DFT results

| Compound | Symmetry | System | Method | Remark | Result |
|---|---|---|---|---|---|
| ZrMoN2 | Pnma | (010) surface, 4.5 Å film | hybrid DFT (HSE06) | - | vacuum work function 3.77 eV |
| LaAu3As2 | P-1 | - | hybrid DFT (HSE06) | doubtful: it includes the strain energy of another functional's geometry | heat of formation -0.55 eV per atom |
| Y7Pd2Se2 | Imm2 | neutral Y vacancy (next to 2 Pd and 2 Se), 33 atoms/cell | r2SCAN+D3(BJ) | - | DOS near EF (about ±0.4 eV) 0.825 states/eV per atom |
| MgZr3Ti2 | P4/mmm | - | DFT-PBEsol | - | DOS near EF (about ±0.2 eV) 1.099 states/eV per atom; VRH shear modulus G 40.20 GPa; VRH Young's modulus 103.8 GPa; C11 151.6 GPa; C12 37.86 GPa; C13 59.71 GPa |